Task: estimate the HSE06-D3(BJ)//r2SCAN+rVV10 result for the reaction Mg(NH2)* + Cl* + NH3(g) → Mg(NH2)2* + HCl(g) at a top Mg atom (originally bonded to 5 Cl) on MgCl2(10-14) (1.56 nm² cell) (remark: not checked against measurements).
Answer: reaction energy for uptake of the ligand 1.10 eV

Q: What does HSE06 (partly with r2SCAN force constants) + T-matrix and Boltzmann transport give for a substitutional Y impurity at the Zn site (Y$_{\mathrm{Zn}}$) in wurtzite ZnO (q = +1, defect density 1×10²⁰ cm⁻³, RTA at 300 K, without phonon-carrier scattering) (remark: the same calculation in r2SCAN missed its lab check on dopants that give free carriers; the defect's scattering is probably a little low)?
A: The 50% accumulation frequency of the lattice thermal conductivity is 2.2 THz and the phonon MFP at 50% thermal conductivity accumulation is 87 nm.

Task: estimate the HSE06 on r2SCAN geometries result for an O atom (bonded to 2 In and 2 Zn at 2.00 to 2.21 Å) in amorphous In-Ga-Zn oxide (In:Ga:Zn = 3:1:2) (defect-free, quenched sample 5) (remark: such values missed their lab check; a learned potential made the glass).
Answer: nuclear quadrupole coupling constant C_Q of ¹⁷O 2.58 MHz

Q: What does rev-vdW-DF2 give for the elementary reaction SiH$_2$Cl$_2$* → SiHCl$_2$* + H* on the Si-terminated (111) surface of C54-phase TiSi$_2$ at a preadsorbed Cl coverage of 10.3 nm⁻² (surface cell area 1.36 nm²) (remark: not checked against measurements; the surface itself rearranges; the layer rearranges into a lower form than its reference; an adsorbed state may be short-lived; the layer rearranges into a higher form than its reference, and a lower one may exist; the layer has a lower arrangement that the search missed; may include a further rebuilding of the surface)?
A: The reaction energy relative to isolated adsorbed species, without coadsorbate interactions is -0.17 eV.

Q: What does HSE06 give for a substitutional Na impurity at the C site (Na$_{\mathrm{C}}$) in β-SiC (q = +3, with off-site relaxation of the sodium atom) (remark: from a small supercell, whose images affect the defect strongly; rough, as an atom is too loosely held to be harmonic)?
A: The smallest eigenvalue of the on-site force-constant matrix of Na is 5.0 eV/Å², the intermediate principal value of the onsite force-constant tensor Φ$_{ii}$ of the sodium atom is 11.0 eV/Å² and the on-site force constant of Na along the stiffest direction is 11.6 eV/Å².

Q: What does HSE06 give for AlMgSi [Pnma] (remark: not checked against measurements)?
A: The product of bulk resistivity and electron mean free path for current along a, with constant mean free path is 37.8 ×10⁻¹⁶ Ω m², the b-axis ρ₀λ figure of merit in the constant-mean-free-path approximation is 10.2 ×10⁻¹⁶ Ω m², the ρ₀λ product along c (constant mean free path approximation) is 12.8 ×10⁻¹⁶ Ω m² and the (ρ₀λ)_avg, average over transport directions, constant mean free path is 14.8 ×10⁻¹⁶ Ω m².

Q: What does LAK on r2SCAN geometries give for an O atom (bonded to 1 Ga and 3 Zn; to 1 Ga and 2 Zn without the defect; 2.76 Å from the defect) at an O vacancy holding two H (charge +2; as one H on metal and a hydroxyl; the missing O was bonded to 2 Ga and 1 Zn; nearest metals Ga at 1.8 Å, Zn at 1.9 Å, Ga at 2.0 Å, Ga at 3.2 Å and Ga at 3.4 Å) in amorphous phase of In-Ga-Zn-O with 1:1:4 cation stoichiometry (remark: such values missed their lab check; a learned potential made the glass)?
A: The nuclear quadrupole coupling constant C_Q of ¹⁷O is -3.29 MHz.

Task: estimate the harmonic transition-state theory on RPBE//rev-vdW-DF2 result for the step in which adsorbed CH$_2$CC and adsorbed O react to give adsorbed CHCC and adsorbed OH on W(110).
Answer: log10 k$_{fwd}$ (s⁻¹ per site, unit coverages) at 200 °C -5.5, log10 k$_{fwd}$ (s⁻¹ per site, unit coverages) at 300 °C -2.3, log10 k$_{fwd}$ (s⁻¹ per site, unit coverages) at 400 °C 0.0 and log10 of the site-normalized backward rate constant in s⁻¹ at unit coverages, 300 °C 7.5

Q: What does r2SCAN+rVV10 give for polar orthorhombic HfO$_2$ with Ce substituting for 6.25% of the cations ((001) film, in-plane biaxial strain +2%, a single quasi-random Hf$_{30}$Ce$_2$O$_{64}$ configuration) (remark: not checked against measurements)?
A: The ε$_r$^S (static, mean) is 24.5, the out-of-plane static relative permittivity of the film, strain-clamped is 24.8, the mean optical dielectric constant is 4.88, the static dielectric constant along the long a axis at fixed strain is 21.1, the κ along b (static, fixed strain) is 27.7 and the static relative permittivity ε$_r$ along the polar c-axis at constant strain is 24.8.

Q: What does r2SCAN+rVV10//rev-vdW-DF2 give for the dissociation of adsorbed AlF into adsorbed Al and F on Mo(321) (remark: this method puts whole depositions too far uphill)?
A: The reaction energy relative to isolated adsorbed species, without coadsorbate interactions is -0.31 eV.

Q: What does rev-vdW-DF2//r2SCAN+rVV10 give for the reaction RuO4 → RuO3* + O* at a full inhibitor layer of HCOOH (bound by HCOOH → CHO2* + ½ H2; 5.6 per nm²) on bare TiN(100) (1.78 nm² cell) (remark: not checked against measurements; a product has no bond to the surface, and might desorb)?
A: The final-state energy with products adsorbed, relative to reactants at infinite separation is 0.21 eV.

Q: What does a collision-limit estimate on PBE0-D3(BJ) give for the gas-phase reaction SiF3(dmp) → SiF3 + dmp (dmp: 3-dimethylaminopropyl) (remark: not checked against measurements)?
A: The upper-limit estimate of log10(k$_∞$ / s⁻¹) at T = 200 °C is -24.4, the upper-limit estimate of log10(k$_∞$ / s⁻¹) at T = 300 °C is -16.4 and the upper-limit estimate of log10(k$_∞$ / s⁻¹) at T = 400 °C is -10.8.

Q: What does binary-encounter-Bethe (BEB) theory on Hartree-Fock orbitals with an ωB97M-V threshold give for gaseous SiF(OMe) (name: fluoro(methoxo)silicon) (remark: not checked against measurements)?
A: The total electron-impact ionization cross section at 100 eV is 7.64 Å², the total electron-impact ionization cross section at 200 eV is 6.38 Å², the total electron-impact ionization cross section at 500 eV is 3.91 Å² and the total electron-impact ionization cross section at 1000 eV is 2.41 Å².

Q: What does r2SCAN on r2SCAN+rVV10 geometries give for the reaction Si-Si + H2 → Si-H + H-Si of one molecule with one Si-Si bond in silicon (amorphous, hydrogenated, 10 at.% H, cell formula H$_{12}$Si$_{108}$) (one typical site, d(Si–Si) = 2.44 Å, attacked Si bound to 4 Si, leaving Si to 4 Si, ∠(attacked–leaving–neighbor) = 99°, 107°, 132°) (remark: the same calculation in r2SCAN+rVV10 missed its lab check on reaction energies; a learned potential made the glass; some cells of the glass have a lower form)?
A: The energy change on reaction, starting from the free gas and the gas-free glass (negative when favoured) is 0.80 eV.

Task: estimate the rev-vdW-DF2//PBE0-D3(BJ) result for the gas-phase reaction Al(EtCp) → AlH + cyclo[C(CHCH3)CHCHCHCH] (remark: not checked against measurements).
Answer: ΔH$_r$(T = 298 K) 269.4 kJ/mol

Q: What does r2SCAN+rVV10 give for Mo(CO)₆/bixbyite-In₂O₃(111) (clean surface) (coverage 0.56 × 10¹⁴ cm⁻², molecular state) (remark: not checked against measurements; the gap nearly closes, so it's sensitive to the cell and method; a bond of the surface opens)?
A: The E$_{ads}$ (negative for stable adsorption) is -1.11 eV.